Calculated properties

Calculations on the As + La system (two neutral atoms in free space) (zero of energy at infinitely separated atoms, lowest electronic state obtained) with scalar-relativistic LDA (remark: not checked against measurements) yield an E_int at R = 0.7 Å of 872.7 eV, an E_int at R = 0.8 Å of 522.4 eV, an E_int at R = 0.9 Å of 323.6 eV, an E_int at R = 1 Å of 209.5 eV, an E_int at R = 1.1 Å of 139.3 eV and an E_int at R = 1.2 Å of 93.29 eV.